First-principles data

[optPBE-vdW] Ta3VCo2 (Fmm2), +1% uniaxial strain along [001]: cell volume per atom = 15.0 A^3/atom
[PET-OMat-S (machine-learned potential)] trigonal U4ReOsAl6 (P-3m1), +1.5% strain applied along the [0001] axis: cell volume per atom = 18.3 A^3/atom
[HSEsol] rock-salt ZnO (Fm-3m), -1.5% uniaxial strain along [111], other dimensions held (remark: doubtful): hole effective mass (harmonic mean over directions) = 0.726 m_e; vs experiment: unstrained ZnO (wurtzite, P63mc): hole mass 0.59 m_e (single value)
[PET-MAD-S 1.6 (machine-learned potential)] hexagonal MgV2B6 (P6/mmm): ΔE_f = -0.58 eV per atom
[PET-OMat-S (machine-learned potential)] trigonal MgIn2S3 (P-3m1), using the MgY2S3 cell parameters: G_VRH = 31.94 GPa, E_VRH = 83.85 GPa, elastic constant C11 = 117.9 GPa, elastic constant C12 = 50.71 GPa, elastic constant C13 = 55.40 GPa, elastic constant C33 = 112.9 GPa
[rev-vdW-DF2] trigonal SnNbMoS6 (P3m1): near-Fermi-level density of states (DOS, window half-width ≈ 0.2 eV) = 0.380 states/eV per atom
[LDA] hexagonal Mn3Si (P63/mmc), 120° magnetic order: near-Fermi-level density of states (DOS, window half-width ≈ 0.2 eV) = 1.475 states/eV per atom, largest local spin magnetic moment μ_spin = 1.003 Bohr magnetons; vs experiment: Mn3Si (D0_3, Fm-3m): ordered moment 1.72 μB (for Mn, 4.2 K, C site)
[rev-vdW-DF2] orthorhombic BiNS2F6 (Cmmm), [100]–[010] shear strain: +2.25%: electron effective mass m* = 1.76 m_e
[SCAN+rVV10] Na3Ba3Sb2Bi (P-62m): hole effective mass (harmonic mean over directions) = 0.266 m_e
[PBEsol] orthorhombic ordered MgSe0.125Te0.875 (Pmm2): ΔE_f = -0.87 eV per atom
[mBEEF] tetragonal V2N (P42/mnm): cell volume per atom = 10.6 A^3/atom
[MACE-MPA-0 (machine-learned potential)] RhCuAl4 (C2/m): cell volume per atom = 14.2 A^3/atom